Simulation summary

MoMnCo2 [P4/mmm], neutral H interstitial, 32-atom cell
functional: DFT (r2SCAN)
remark: doubtful
mean density of states in a window of roughly ±0.4 eV centred on EF: 0.675 states/eV per atom
degree of spin polarisation around EF: 4.99 %
total magnetic moment per cell: 1.075 μ_B
maximum site-projected spin moment: 3.239 μ_B

HfTiVSe6 [Cm], sheet, 1 layer
functional: vdW-DF-cx
remark: doubtful: it includes the strain energy of another functional's geometry
formation energy: -1.0 eV per atom

PtRhMo3W3 [No. 115], neutral Pt vacancy, 32 atoms per supercell
functional: DFT (r2SCAN)
mean density of states in a window of roughly ±0.4 eV centred on EF: 0.951 states/eV per atom

Ti2HfN2 (0 1 0) [No. 71], 4.1 Å thick layer
functional: HSE12s+SOC
remark: doubtful: it includes the strain energy of another functional's geometry
surface formation energy: 2.1 J/m2

ordered Ga0.5Al0.5Sb (1 0 0) [No. 31], 8.7 Å thick layer
functional: hybrid DFT (HSE06)
EA: 3.7 eV

ZnY4N3 [No. 194], neutral N interstitial, 48 atoms per supercell
functional: r2SCAN+rVV10
mean density of states in a window of roughly ±0.4 eV centred on EF: 0.346 states/eV per atom

Zn2AuMg3 [No. 123]
functional: PET-OMat-S (machine-learned potential)
stiffness matrix element C44: 42.01 GPa
ν_VRH: 0.336

Ca2Cu2Ga [C2/c], (010) surface, 11.1 Å film
functional: PET-MAD-S 1.6 (machine-learned potential)
surface formation energy: 0.9 J/m2

RuMo2Nb3 (0 1 0) [No. 65], 20.2 Å thick layer
functional: GAM
remark: doubtful: it includes the strain energy of another functional's geometry
surface formation energy: 3.0 J/m2

CuFeHf2 (1 1 0) [No. 123], 8.8 Å thick layer
functional: DFT-PBEsol
mean density of states in a window of roughly ±0.2 eV centred on EF: 0.795 states/eV per atom
maximum site-projected spin moment: 0.000 μ_B

Hf6CN5 [No. 10], neutral N vacancy (site 1 of 3), 24 atoms per supercell
functional: DFT (r2SCAN)
mean density of states in a window of roughly ±0.4 eV centred on EF: 0.287 states/eV per atom

In3Se (10-10) [No. 166], 5.7 Å thick layer
functional: DFT (r2SCAN)
remark: doubtful
E_vac − EF: 3.9 eV

VMo3S6Se2 [No. 8]
functional: r2SCAN+D3(BJ)
mean density of states in a window of roughly ±0.4 eV centred on EF: 0.316 states/eV per atom

CrRuIrGa [F-43m], (110) surface, 6.3 Å film
functional: BEEF-vdW
remark: not the ground state
mean density of states in a window of roughly ±0.2 eV centred on EF: 1.082 states/eV per atom
degree of spin polarisation around EF: 38.01 %
maximum site-projected spin moment: 2.457 μ_B

Pd5ZrAs [No. 123], neutral Zr vacancy, 28 atoms per supercell
functional: TM
mean density of states in a window of roughly ±0.4 eV centred on EF: 0.304 states/eV per atom

GaAl2P2As (0 1 0) [No. 44], 5.9 Å thick layer
functional: DFT-PBEsol
surface formation energy: 0.9 J/m2

NiK2Cl4 (0 0 1) [No. 139], 15.0 Å thick layer
functional: PBEsol+SOC
net spin moment: 0.1 μB per atom

Ba3Sr [Cmcm], (001) surface, 3.4 Å film
functional: DFT-PBEsol
surface formation energy: 0.4 J/m2

Sn2Ge3SeTe4 (11-20) [No. 160], 6.4 Å thick layer
functional: rev-vdW-DF2
EA: 4.4 eV

CaMgAsO4F [C2/c], Sn substituting for As, 1 in 4
functional: revPBE0
remark: doubtful
calculated largest Eg near the Fermi energy: 3.334 eV

Al3ZnPt4 (1 0 0) [No. 139], 10.0 Å thick layer
functional: DFT (r2SCAN)
mean nearest-neighbour distance: 2.584 angstrom
slab thickness between the outermost nuclei: 8.444 angstrom
separation of the closest pair of atoms: 2.452 angstrom

SnGe7Se3Te5 [Pm], neutral Ge-on-Se antisite (site 1 of 3), 32-atom cell, from the pure elements
functional: vdW-DF-cx
remark: doubtful: it includes the strain energy of another functional's geometry
energy of formation: 1.6 eV

KPbIrH6 [P3m1]
functional: DFT (r2SCAN)
calculated largest Eg near the Fermi energy: 2.219 eV
calculated energy of the lowest unoccupied state relative to the highest occupied state: 2.219 eV

NiPd2Co4 (11-20) [No. 160], 6.4 Å thick layer
functional: DFT (r2SCAN)
E_vac − EF: 4.5 eV

LiNbO3-type TiZnO3 [No. 161], substitutional Rh on the Zn site, 1/8 substitution
functional: r2SCAN+D3(BJ)-ATM
total magnetic moment per cell: 1 μ_B
maximum site-projected spin moment: 0.500 μ_B

Pd5Au4Ag2 [P-1], Li substituting for Ag, 1 in 6
functional: PET-OMAD-S (machine-learned potential)
energy of substitution: -1.0 eV

scheelite-type LuVO4 [I41/a], La substituting for V, 25% La
functional: AM05+U
total magnetic moment per cell: 2 μ_B
maximum site-projected spin moment: 0.500 μ_B

Zn2CdSe3 [No. 157]
functional: HSE12s+SOC
calculated direct gap Eg,dir: 1.951 eV

Hf3Ge2 [No. 127], substitutional Ta on the Hf site (6-fold site), 1/18 substitution
functional: DFT (r2SCAN)
mean density of states in a window of roughly ±0.4 eV centred on EF: 0.584 states/eV per atom

TlNaCl4 [No. 88]
functional: TM
formation energy: -1.2 eV per atom

Ca3STe2 (11-20) [No. 164], 4.3 Å thick layer
functional: hybrid DFT (HSE06)
calculated E_gap: 3.1 eV

LuLiC2O6 [No. 148], substitutional Hg on the Li site, 1/4 substitution
functional: r2SCAN+D4
total magnetic moment per cell: 1 μ_B
maximum site-projected spin moment: 0.357 μ_B